Compound & Space group & System & Theory & Remark & Result \\
\hline
reaction of NH$_{2}$OH with Si(OH)(OSiH$_{3}$)$_{3}$ in water to give Si(ONH$_{2}$)(OSiH$_{3}$)$_{3}$ and H$_{2}$O & - & un-ionized molecules at 1 M in pure water, without explicit solvation & r2SCAN-D4/SMD//B3LYP-D4 & checked against only a few measurements & free-energy change ΔG from reactants to products at 25 °C 11.8 kJ mol⁻¹ \\
a single Pt adatom on two layers of pseudomorphic Pt on Ru(0001) & - & - & r2SCAN+rVV10 & the added element's arrangement is assumed & closest Pt separation at the energetically most favourable adsorption site 2.55 Å; adsorption height at the most stable site, measured from the clean surface's topmost atom 1.97 Å; Bader charge at the preferred adsorption site 0.00 e; abs(m$_{s}$) of the adatom from Hirshfeld partitioning, lowest-energy adsorption site 0.00 μB; energy in the hcp hollow less that in the fcc hollow 0.158 eV \\
Si(100)-(2×1), with one H on each dimer atom & - & etch step (*Si)2(*SiH)Si(OH) + H2O(g) → (*Si)2Si(OH)2 + *SiH2 (H2O breaking the Si-Si dimer bond), 1.18 nm² cell & ωB97M-V//r2SCAN+rVV10 with a CCSD(T) cluster correction & r2SCAN+rVV10 missed its lab check on barriers & reaction barrier with respect to the adsorbed reactant 1.45 eV; energy of the TS referenced to the separated reactants 1.04 eV; activation barrier in the reverse direction 2.20 eV \\
amorphous InGaZnO$_{4}$ generated with a cooling rate of 3 K/ps & - & O atom (bonded to 2 In and 2 Zn; to 1 In and 2 Zn without the defect; 4.00 Å from the defect) at an O vacancy (charge 0; the missing O was bonded to 2 Ga and 1 Zn; nearest metals Ga at 1.4 Å, Zn at 1.4 Å, Ga at 2.1 Å, Zn at 3.5 Å and Zn at 3.6 Å) & HSE06 on r2SCAN geometries & such values missed their lab check; a learned potential made the glass & ¹⁷O QCC (C_Q) -2.15 MHz \\
baddeleyite-type HfO$_{2}$ & - & point defect Mn$_\text{Hf}$, net spin moment: 5 μB for charge +2, 4 μB for charge +1 & HSE06 & the spin is unsure; the host also self-traps holes; such energies were too low in their lab check & vertical photoionization energy for hole emission from charge state +2 1.29 eV \\
amorphous Al$_{2}$O$_{3}$ surface at a coverage of 7.2 F atoms per nm² & - & surface Al atom (bonded to F and 4 O, and to N of the adsorbate; 1.7 Å below the adsorbate-free surface's top heavy atom) beside intact adsorbed pyridine, θ = 0.90 nm⁻² & r2SCAN+rVV10 & one small patch, and a learned potential made the glass; the surface is metastable, as it has a lower form & bonded Al–F distance 1.83 Å; shortest Al-O bond distance 1.84 Å; length of the longest aluminum–oxygen bond 2.16 Å; bond length between surface Al and adsorbate N 1.99 Å \\
HF-facilitated reaction of water with SiH$_{3}$-F that breaks the Si–F bond in aqueous solution & - & extra explicit waters: 3, etchant: 1 M, mechanism: associative & DLPNO-CCSD(T)/CBS//B3LYP-D4 plus ωB97M-V/SMD solvation & this method missed its lab check & reactant-complex free energy at 25 °C, referenced to the free reactants 30.5 kJ mol⁻¹; relative Gibbs energy of the intermediate adduct (25 °C, separated reactants taken as zero) 27.8 kJ mol⁻¹; ΔG$_{TS2}$ (Si-F breaking + 5 H transfers, T = 25 °C, relative to the free reactants) 75.3 kJ mol⁻¹; Gibbs free energy change from the separated reactants to the product complex at 25 °C 57.7 kJ mol⁻¹ \\
near-interface O vacancy in Al$_{2}$O$_{3}$/Al$_{0.25}$Ga$_{0.75}$N(0001) & - & 3.6 Å into amorphous Al$_{2}$O$_{3}$ from interface 1 (Ga face, (0001), of Al$_{0.25}$Ga$_{0.75}$N), site bonded to 3 Al & HSE06 & one site in one model & total spin moment in charge state 0 0.00 μB; closest Al–Al distance across the vacancy at charge 0 2.95 Å \\
reaction of WOF$_{4}$ with HI to form WOF$_{3}$I and HF in the gas phase & - & - & ωB97M-V//ωB97X-D3(BJ) & this method missed its lab check on activation energies & enthalpy barrier at 298 K with respect to the free reactants on the singlet potential energy surface 59.1 kJ mol⁻¹ \\
amorphous oxide of In and Ga in the atomic ratio 1:5 & - & O atom (neighbours Ga at 1.85 Å (which has 4 O), Ga at 1.89 Å (3 O), Ga at 1.96 Å (6 O); 3.03 Å from the defect) at an O vacancy (charge +1; the missing O was bonded to 3 Ga; nearest metals Ga at 1.6 Å, Ga at 1.8 Å, Ga at 2.1 Å, Ga at 3.2 Å and Ga at 3.9 Å) & HSE06 on r2SCAN geometries & not checked against measurements; a learned potential made the glass; this form is never the stable one in HSE06 & ¹⁷O isotropic hyperfine coupling constant -40.6 MHz; smallest-magnitude principal value of the ¹⁷O hyperfine tensor -27.5 MHz; intermediate-magnitude principal component of the oxygen-17 hyperfine interaction -28.0 MHz; largest-magnitude principal value of the ¹⁷O hyperfine tensor -66.5 MHz \\
SiGe (F-43m) with P on 3.12% of the Si sites (7.3×10²⁰ cm⁻³) & - & ordered alloy, periodic array of neutral dopants, at the undoped r2SCAN lattice, no spin-orbit coupling & TASK on r2SCAN geometries & the same calculation in HSE06 missed its lab check & computed E$_{g}$(doped) − E$_{g}$(undoped), taken between host-like band edges -0.023 eV \\
bare tungsten(110) & - & reaction Mo(CO)6 → Mo(CO)5* + CO* at a full inhibitor layer of iodoethane (bound by EtI → C2H4* + I* + ½ H2; 2.7 per nm²), less one molecule per cell,, 10 Pa gas pressure, 1.48 nm² cell & transition-state theory on rev-vdW-DF2//r2SCAN+rVV10 & not checked against measurements; an upper limit; other bonds change too; the inhibitors move aside, over an unknown barrier; the reference layer relaxed to a lower form; with estimated vibrations & log10(net TOF / s⁻¹) at 150 °C, without competing reactions 4.2; log10(net TOF / s⁻¹) at 250 °C, without competing reactions 4.2; log10(net TOF / s⁻¹) at 350 °C, without competing reactions 4.1 \\
In-terminated InAs(001)/HfO$_{2}$ heterostructure & - & Hf atom (bonded to 5 O at 1.94 to 2.11 Å; 2.0 Å into the amorphous HfO2 from the interface) in a stack & HSE06 ΔSCF & atoms' shifts narrowly missed their lab check; one small model of the interface; the frozen core made Hf's shifts 21% too large in test molecules & core-level shift (CLS) of Hf 4f from its mean binding energy at interior sites of the amorphous HfO$_{2}$ -0.49 eV \\
third transition state for Si–Ge bond cleavage in SiH(GeH$_{3}$)$_{2}$-GeH$_{3}$ (SiGe cluster model) by HF in water & - & 3 further explicit waters, etchant at 1 mol/L, associative path; at this point: H transfer & B3LYP-D4/C-PCM & - & silicon–germanium separation along the bond to the leaving group 3.923 Å; magnitude of the imaginary vibrational frequency 730 cm-1 \\
orthorhombic antipolar Hf$_{0.5}$Zr$_{0.5}$O$_{2}$ (space group No. 61, Pbca) containing magnesium on 3.12% of its cation sites and charge-balancing oxygen vacancies on 1.56% of its O sites & - & in-plane cell vectors of the polar phase's (111) plane scaled by -3% biaxial strain, own orientation of lowest energy, one special quasi-random Zr$_{16}$Hf$_{15}$MgO$_{63}$ cell & PBEsol & not checked against measurements & pseudocubic lattice parameter, shortest axis 4.963 Å; intermediate-length cell edge in the pseudocubic setting 5.024 Å; longest pseudocubic lattice parameter 5.171 Å \\
stepped Mo(321) with one top-plane Mo atom replaced by C & - & C shifts off the site during geometry optimization & rev-vdW-DF2 & - & C height above the topmost atoms of the clean surface -0.67 Å; C off-centering distance 0.96 Å; closest carbon–molybdenum contact distance 2.12 Å; Bader charge on C -1.24 e; maximum host-atom displacement 0.15 Å \\
Al$_{3}$Hf & I4/mmm & point defect Hf$_\text{Al}$, D022, mult. 4, site sym. -4m2 & RPBE + dilute-defect thermodynamics with r2SCAN vibrations & not checked against measurements & log10 of the equilibrium defect site fraction (per lattice site) at 400 °C, on-stoichiometry -10.6; log₁₀ of the thermal-equilibrium defect concentration per lattice site at 400 °C for an 0.2 at.% Al excess -20.9; log₁₀ of the thermal-equilibrium defect concentration per lattice site at 400 °C for an 0.2 at.% Hf excess -5.1 \\
CH$_{3}$C* decomposition to CH$_{3}$* and C* over Si/Ti-terminated TiSi$_{2}$(131) (C54 phase, a < b < c) & - & - & optB88-vdW//rev-vdW-DF2 & not checked against measurements; the surface itself rearranges & ΔE$_{r}$ (each adsorbed species calculated separately) 0.46 eV \\
SiO$_{2}$(101) surface (α-cristobalite) bearing 4.9 OH/nm² as single silanols & - & reaction O-Si(OEt)3* → O-Si(OH)(OEt)2* + CH2=CH2 (alkene elimination; following O-H* + Si(OEt)4 → O-Si(OEt)3* + EtOH; the grafted Si is bonded to one O of the surface), cell cross-section 1.63 nm² parallel to the surface & rev-vdW-DF2//r2SCAN+rVV10 & not checked against measurements & ΔE‡ 1.96 eV; activation energy of the reverse reaction starting from the adsorbed products 1.31 eV \\
fully strained (unrelaxed in-plane) epitaxial Rh layer on W(100) & - & 2 ML film & r2SCAN+rVV10 & the slab's magnetism may be an artefact & work function Φ 4.59 eV; nearest-neighbor distance from the first layer to substrate W 2.55 Å; atoms-in-molecules (AIM) charge per atom of the first layer -0.51 e; abs(μ$_{spin}$) per atom (Hirshfeld, top layer) 0.53 μB; top-layer ε$_{d}$ relative to E$_{F}$ -1.43 eV \\
Ag & Fm-3m & Ag vacancy at the top of the slip by 1/6[11-2] on (111) & r2SCAN & not checked against measurements & segregation energy at the site closest to the fault plane (negative = bound) -0.022 eV \\
a 3-layer stack of GaSe in AbbA BaaB AbbA stacking & - & sites lettered from the bottom, anions in capitals & rev-vdW-DF2 with spin-orbit coupling & not checked against measurements & VBM energy at 0.11 of the way from Γ to K, with the vacuum level above the slab set to zero -5.506 eV; layer-projected weight of the valence band maximum (VBM) on layer 1 from the bottom 26 %; layer-projected weight of the valence band maximum (VBM) on layer 2 from the bottom 48 %; layer-projected weight of the valence band maximum (VBM) on layer 3 from the bottom 26 %; CBM energy at the Γ point referenced to the top-surface vacuum level -4.359 eV; layer 1 character of the conduction-band minimum (bottom layer = 1) 31 % \\
O at the coincidence interface of Mo(110) with O-terminated α-quartz SiO2(0001) & - & 1 solute per 1.19 nm², 17:6 surface unit cell match, twist angle 4.7°, SiO$_{2}$ strain -0.9% and -4.3% & PBEsol & not checked against measurements; an idealized interface, with no sites tried inside the SiO2; the partner has distorted & minimum segregation energy over all sites, relative to an interstitial site in bulk Mo (negative if bound) -3.42 eV \\
Hf(OH)$_{3}$–OHf(OH)$_{3}$ in aqueous solution & - & reactant state, dash marks the bond to be attacked & ωB97M-V/SMD//B3LYP-D4 & - & Wiberg bond order between the central Hf and the leaving O 0.92; IAO net charge q(Hf) of the central atom 1.86 e; IAO-derived partial atomic charge on the O being displaced -0.86 e; E(HOMO) -10.870 eV; lowest virtual orbital energy ε$_{L}$ (possibly a diffuse state) 0.514 eV \\
rutile TiO$_{2}$ & - & point defect Ag$_\text{Ti}$, net spin moment: 1 μB for charge -2, 0 μB for charge -3 & HISS & depends on the cell's size; such values missed their lab check & classical (Franck-Condon) emission energy for radiative electron capture at charge -2 0.79 eV; vertical photoionisation energy for electron release from charge state -3 2.67 eV \\
a-Si$_{2}$N$_{2}$O (1.7 NH$_{2}$ nm⁻², 3.4 OH nm⁻², 3.4 NH nm⁻²) & - & etch step (*NH)(*O)SiF2 + HF(g) → (*O)SiF3···*NH2 (HF adding across the Si-N back bond; once the site has reacted with 1 HF), site: Si, initial bonds (Å): F 1.58, F 1.60, O 1.62, N 1.68, cell area (nm²): 1.18 & r2SCAN+rVV10 & its edge-sharing tetrahedra may be unusually reactive; one patch of a glass that a learned potential made; one site of one small amorphous model; the surface is metastable, as it has a lower form & ΔZPE_rxn (separated reactants → product) 0.17 eV \\
aqueous conversion of [TiOF(H2O)4]⁺ (distorted octahedral, singlet) to [TiF(OH)2(H2O)2]⁺ (trigonal bipyramidal, singlet) & - & equation balanced using liquid H2O & ωB97M-V/SMD//B3LYP-D4 with no outer waters & not checked against measurements & change in standard Gibbs free energy at 25 °C 16.9 kJ mol⁻¹ \\
NiAl & Pm$\bar{3}$m & free-standing 1.71 nm diameter [100] nanowire, 56-atom Al$_{28}$Ni$_{28}$ repeat unit, axial transport at 300 K & r2SCAN & not checked against measurements & ballistic conductance at -0.2 eV relative to the Fermi level 23.5 G₀; ballistic conductance at -0.1 eV relative to the Fermi level 23.7 G₀; ballistic conductance at +0.1 eV relative to the Fermi level 23.9 G₀; ballistic conductance at +0.2 eV relative to the Fermi level 23.6 G₀ \\
tetragonal (P42/nmc) HfO$_{2}$ co-doped with Y on 6.25% and Gd on 6.25% of the cation sites, with compensating vacancies on 3.12% of the O sites & - & fully relaxed, single Hf$_{28}$Y$_{2}$Gd$_{2}$O$_{62}$ SQS & HSE06 & the same calculation in r2SCAN+rVV10 missed its lab check; the tetragonal cell is distorted, and is tetragonal only on average & one third of the trace of the static dielectric tensor at fixed strain 33.3; smallest principal static relative permittivity, strain-clamped 28.3; intermediate principal low-frequency dielectric constant at constant strain, ionic plus electronic 30.9; highest principal static relative permittivity at constant strain 40.8 \\
Al$_{3}$Ta & I4/mmm & point defect V$_\text{Al}$, Al site (2b) in the TiAl3-type structure & r2SCAN + defect scattering theory & not checked against measurements; only the initial slope, as a whole at.% may add far less; spin-orbit coupling would change it & direction-averaged residual resistivity per atomic percent in the dilute limit 95.0 μΩ cm per at.%; residual resistivity increase per at.% of defects along [100], dilute limit 86.3 μΩ cm per at.%; c-axis residual resistivity per atomic percent in the dilute limit 113 μΩ cm per at.% \\
[Ru(NH$_{3}$)(OH)(H$_{2}$O)$_{4}$]2+ cation in aqueous media & - & oct., spin mult. 2 & B3LYP-D4/C-PCM with 12 explicit outer waters & - & average Ru–N(NH₃) bond distance 2.085 Å; d$_{avg}$(Ru–OH) 1.957 Å; Ru–water bond distance (avg.) 2.105 Å; number of solute–outer water hydrogen bonds with the solute as donor 10; number of hydrogen bonds donated to the solute by outer-shell water molecules 4 \\
the reaction Hacac* → acac* + H* on Ir(111) & - & Hacac: acetylacetone (enol), acac: acetylacetonate & RPBE//rev-vdW-DF2 & - & energy of the activated complex relative to the reactant in the gas phase 0.83 eV \\